DFT results

Compound, Case, Functional, Remark, Result
amorphous gallium-zinc oxide (1:5 Ga:Zn), "78 O atoms, quenched, defect-free, sample ID 6", HSE06 on r²SCAN geometries, such values missed their lab check; a learned potential made the glass, mean size of the quadrupole coupling C_Q of ¹⁷O (over all) 2.96 MHz; mean size of the quadrupole coupling C_Q of ¹⁷O (over the 17 bonded to 3 metals) 4.41 MHz; mean size of the quadrupole coupling C_Q of ¹⁷O (over the 59 bonded to 4 metals) 2.53 MHz
"In-Ga-Zn oxide (amorphous, 1:2:1 metal atomic ratio)", "99 O atoms, quenched, defect-free, sample ID 6", r2SCAN, such values missed their lab check; a learned potential made the glass, mean size of the quadrupole coupling C_Q of ¹⁷O (over all) 4.35 MHz; mean size of the quadrupole coupling C_Q of ¹⁷O (over the 71 bonded to 3 metals) 4.99 MHz; mean size of the quadrupole coupling C_Q of ¹⁷O (over the 28 bonded to 4 metals) 2.74 MHz
amorphous Ga2O3, "108 O atoms, defect-free, quenched sample 6", HSE06 on r²SCAN geometries, such values missed their lab check; a learned potential made the glass, mean size of the quadrupole coupling C_Q of ¹⁷O (over all) 5.32 MHz; mean size of the quadrupole coupling C_Q of ¹⁷O (over the 4 bonded to 2 metals) 5.38 MHz; mean size of the quadrupole coupling C_Q of ¹⁷O (over the 97 bonded to 3 metals) 5.50 MHz; mean size of the quadrupole coupling C_Q of ¹⁷O (over the 7 bonded to 4 metals) 2.73 MHz